Computed values

ordered Ta₀.₅Nb₀.₅C(110) surface (space group P4/mmm), t_film = 8.9 Å / DFT-PBE (remark: doubtful) / mean density of states in a window of roughly ±0.2 eV centred on E_F 0.421 states/eV per atom
Co₂PtPdNi₈ (space group Pm) / PET-OMat-S (machine-learned potential) / ΔE_f 0.0 eV/atom